First-principles data

With PBEsol on r2SCAN+rVV10 geometries, we obtain for a free-standing (101) slab of tetragonal (P42/nmc) HfO2 with 6 cation layers (indexed on a 3.6 × 3.6 × 5.2 Å cell, with 2 H2O taken up on each face, doped with 2 N for O and 1 O vacancy per 45 Å² cell, dopants in the middle layers) (remark: not checked against measurements; sensitive to the arrangement of H; its sign can depend on which middle layer the dopants took) a change in vacuum level difference upon doping (initially higher-E_vac face minus initially lower-E_vac face) of 0.44 eV.